Calculated properties

SevenNet-l3i5+D3(BJ) (machine-learned potential) predicts that RbK₂I₃ (P3̄m1, trigonal) has an E_form of -1.75 eV per atom.

HSE06 gives Ag₂SiTe₃ (C2/c, monoclinic) an E_form of -0.03 eV per atom.

PET-OMat-S (machine-learned potential) predicts that W₁₀CuAg (Immm, orthorhombic) has an E_form of 0.35 eV per atom.

r²SCAN gives CsLaTeSe (R3m) an E_form of -1.91 eV per atom.

BEEF-vdW predicts that Sn₅S₂Se₃ (I4/mmm, tetragonal) has an E_form of -0.46 eV per atom.

HSE06 predicts that Cd2Si2PSbAs2 (C2) has an E_form of -0.16 eV per atom.

AM05 gives GaAl₆Sb₃As₄ (C2/m, monoclinic) (remark: doubtful: it includes the strain energy of another functional's geometry) an E_form of -0.07 eV per atom.

HSE06 predicts that NaCaP (P-62m) (remark: doubtful: it includes the strain energy of another functional's geometry) has an E_form of -0.86 eV per atom.

PBEsol predicts that Mg2Zn3CdSe2Te4 (C2) has an E_form of -0.62 eV per atom.

r2SCAN+SOC gives CsGeF₃ (R3c, rhombohedral) an E_form of -2.63 eV per atom.

TM gives In₃PTe₂ (I4/mmm, tetragonal) an E_form of -0.18 eV per atom.

r²SCAN predicts that MgGeTe₂ (R3̄m, rhombohedral) has an E_form of -0.46 eV per atom.

SCAN predicts that YHf2Rh3 (P4/mmm) has an E_form of -1.01 eV per atom.

r²SCAN predicts that KLaTi₂O₆ (C2/m, monoclinic) has an E_form of -3.25 eV per atom.

PBEsol predicts that SrRuPb₂O₆ (R3̄, rhombohedral) has an E_form of -1.45 eV per atom.

HSE06 gives La₂Zn₃Cd (P6̄m2, hexagonal) an E_form of -0.36 eV per atom.

LDA predicts that PdGeS₃ (C2/m, monoclinic) (remark: doubtful: it includes the strain energy of another functional's geometry) has an E_form of -0.44 eV per atom.

optB88-vdW predicts that In₄GaAs₅ (Imm2, orthorhombic) (remark: doubtful: it includes the strain energy of another functional's geometry) has an E_form of -0.21 eV per atom.

PBEsol gives LuScZnIn (I4/mmm, tetragonal) an E_form of -0.42 eV per atom.

AM05 gives In₈P₃As₄Sb (Pm, monoclinic) an E_form of -0.18 eV per atom.

HSE06 predicts that V₂MoAu (P4/nmm, tetragonal) (remark: doubtful: it includes the strain energy of another functional's geometry) has an E_form of -0.08 eV per atom.

PBEsol gives MoRu3Cu2 (P4/mmm) an E_form of 0.30 eV per atom.

r2SCAN+D3(BJ)-ATM predicts that Ga₇As₆Sb (R3m, rhombohedral) (remark: doubtful: it includes the strain energy of another functional's geometry) has an E_form of -0.39 eV per atom.

LDA gives CaIrAs (P6̄m2, hexagonal) (remark: doubtful: it includes the strain energy of another functional's geometry) an E_form of -0.64 eV per atom.